Computed values

- reaction Ru(tmm)* + O* → Ru* + CH2C(CH2)CH2O* on Ru(10-11), tmm: trimethylenemethane: optB88-vdW//rev-vdW-DF2 (remark: this method puts whole depositions too far uphill) reaction energy with each species adsorbed separately 1.01 eV
- bare Mo(110) versus 4H-SiC(0001), with one H on each top Si atom, initial uptake of MoO2Cl2 after the inhibitor aniline (100 Pa; a full layer wherever it stays), precursor supplied at 10 Pa: transition-state theory on r2SCAN+rVV10 (no better than guessing on published processes) (remark: this method missed its lab check on sticking probabilities; first steps on ideal surfaces, not a film's selectivity; the limits are for a further step that takes 1 s or no time; this approach missed its lab check on selectivity; uptake on Mo(110) may be too high) lower limit of log10 of the uptake rate on Mo(110) over that on H-terminated SiC (250 °C) 5.8, lower limit of log10 of the uptake rate on Mo(110) over that on H-terminated SiC (400 °C) 2.1, lower limit of log10 of the uptake rate on Mo(110) over that on H-terminated SiC (550 °C) 1.7, upper limit of log10 of the uptake rate on Mo(110) over that on H-terminated SiC (250 °C) 13.3, upper limit of log10 of the uptake rate on Mo(110) over that on H-terminated SiC (400 °C) 12.3, upper limit of log10 of the uptake rate on Mo(110) over that on H-terminated SiC (550 °C) 13.0
- gaseous LuI2, name: lutetium diiodide: binary-encounter-Bethe (BEB) theory on Hartree-Fock orbitals with an ωB97M-V threshold (remark: not checked against measurements; Hartree-Fock's electronic state may differ from DFT's) total electron-impact ionization cross section at 50 eV 14.8 Å², total electron-impact ionization cross section at 70 eV 14.6 Å², total electron-impact ionization cross section at 100 eV 13.4 Å², total electron-impact ionization cross section at 200 eV 10.1 Å², total electron-impact ionization cross section at 500 eV 5.89 Å², total electron-impact ionization cross section at 1000 eV 3.68 Å²
- a-InZnO (In:Zn = 1:5), O atom (bonded to 1 In and 3 Zn; 3.64 Å from the defect) at an O vacancy (charge +2; the missing O was bonded to 4 Zn; nearest metals Zn at 2.0 Å, Zn at 2.4 Å, Zn at 2.4 Å, Zn at 2.5 Å and Zn at 3.2 Å): LAK on r2SCAN geometries (remark: such values missed their lab check; a learned potential made the glass; includes a lasting rearrangement of the glass) ¹⁷O C_Q -1.52 MHz
- hydroxylated monoclinic HfO2(001) surface (7.6 bridging OH/nm²), C atom (in C6H16HfN2; bonded to 2 H, N and C; one of 2 alike) of the adsorbed product of the step O-H* + O-Hf(NEtMe)3* → (O)2Hf(NEtMe)2* + HNEtMe (earlier: Hf(NEtMe)4 binds at O-H and loses NEtMe as HNEtMe), adsorbate coverage of 0.95 per nm²: r2SCAN ΔSCF on r2SCAN+rVV10 geometries (remark: not checked against measurements; the product may have lower forms) ΔBE(C 1s) vs. gas-phase TEMAHf (reference C bonded to 2 H, N and C) -0.09 eV, initial-state part of the C 1s shift (relative to C bonded to 2 H, N and C in gaseous Hf(NEtMe)4) 0.65 eV, final-state (screening) part of the C 1s shift (relative to C bonded to 2 H, N and C in gaseous Hf(NEtMe)4) -0.74 eV
- gas-phase reaction MoEt6 + H2O → MoEt5(OH) + C2H6: ωB97M-V//PBE0-D3(BJ) (remark: not checked against measurements; the barrier from the reactants' complex may be much higher) one-step activation enthalpy at 298 K relative to the separated reactants 68.3 kJ/mol, ΔG^‡ at 298 K, 1 bar for one step, referenced to isolated reactants 116 kJ/mol, ΔG^‡ at 500 K, 1 bar for one step, referenced to isolated reactants 147 kJ/mol, ΔG^‡ at 700 K, 1 bar for one step, referenced to isolated reactants 178 kJ/mol
- amorphous In-Ga-Zn oxide (In:Ga:Zn = 2:2:1), Ga atom (bonded to 4 O at 1.79 to 1.88 Å), defect-free, quenched sample 4: LAK on r2SCAN geometries (remark: such values missed their lab check; a learned potential made the glass; the sign means little, as η is near 1) ⁷¹Ga quadrupolar coupling constant C_Q -16.6 MHz
- HfZrO4 in P-1, C on O's site, an ordered alloy, on the 2i site with 1 Hf + 2 Zr + 1 O neighbours at a mean 2.20 Å: r2SCAN with HSE06 band edges (remark: an unsure finite-size correction; the host's gap may be too narrow) (+6/+4) CTL above the VBM 2.05 eV, (+6/+4) CTL below the CBM 3.33 eV, (+4/+3) CTL above the VBM 2.30 eV, (+4/+3) CTL below the CBM 3.07 eV